Task: estimate the PBEsol ΔSCF on r²SCAN+rVV10 geometries result for a surface P atom (bonded to 3 In, and to F of the adsorbate; 0.4 Å below the adsorbate-free surface's top heavy atom) beside reacted XeF2 (split into Xe (with no bond to the surface), F (on P) and F (on In)) on clean InP(110) (θ = 0.68 nm⁻²) (remark: its lab check passed, but had no case like this; other products may be lower).
Answer: EB(P 2p3/2) (adsorbate-free surface E_vac = 0, calibrated to one experimental line) 135.28 eV and P 2p3/2 core-level shift with respect to the substrate line 1.77 eV

Q: What does B3LYP-D4/C-PCM give for the second transition state in the aqueous cleavage of the Si-As bond of SiH2(OH)-AsH2 (a cluster model of arsenic-doped silicon) by OH⁻ (3 further explicit waters, etchant at 1 mol/L, associative path; at this point: Si-As breaks)?
A: The length of the Si–As bond to the leaving group is 3.114 Å and the imaginary-mode frequency νi (magnitude) is 68 cm⁻¹.

Task: estimate the ωB97X-D3(BJ) result for the product complex of the gas-phase reaction Ru(C2H5)Cp(CO)2 + SiH(NH2)3 → RuH(C2H5)(CO)2 + Si(NH2)3(cyclo[CHCHCHCHCH]) (singlet; second reactant: a molecular model of a hydride on nitride; surface modeled: silicon nitride).
Answer: entropy relative to the separated reactants at 298 K and 1 bar -180.9 J/(mol K), Ru–N bond length (additional bond between the reactants) 2.26 Å, Mayer bond order for the additional inter-reactant Ru-N bond 0.33 and Hirshfeld charge of the first reactant fragment -0.15 e

Q: What does r²SCAN-D4//ωB97X-D3(BJ) give for the gas-phase dissociative electron attachment e⁻ + BH2(NHtBu) → BH(NHtBu) + H⁻ (remark: not checked against measurements)?
A: The thermochemical threshold Eth(0 K) is 3.57 eV.